trigonal K3Cl2I in P-3m1, (11-20) surface, 6.9 Å film by hybrid DFT (HSE06) -> γ_surf 0.22 J m-2
MoIr3Al2 in P4/mmm, (110) surface, 10.2 Å film by r2SCAN+SOC -> γ_surf 2.66 J m-2
YSc4 in I4/mmm, (110) surface, 7.0 Å film by DFT (r2SCAN) -> γ_surf 1.15 J m-2
C40 TaSi2 in P6422, (11-20) surface, 7.9 Å film by DFT (r2SCAN) -> γ_surf 2.34 J m-2
tetragonal CdHg4Se4Te in I-4m2, (100) surface, 8.8 Å film by vdW-DF-cx (remark: doubtful: it includes the strain energy of another functional's geometry) -> γ_surf 0.29 J m-2
orthorhombic cobalt monogermanide in Pnma, (001) surface, 12.1 Å film by DFT-LDA (remark: doubtful: it includes the strain energy of another functional's geometry) -> γ_surf 2.17 J m-2
rhombohedral InSnI3 in R-3, (0001) surface, 7.8 Å film by MACE-MPA-0 (machine-learned potential) -> γ_surf 0.07 J m-2
hexagonal Pd6Ge2Sb in P-62m, (10-10) surface, 12.3 Å film by DFT (PBEsol) -> γ_surf 1.49 J m-2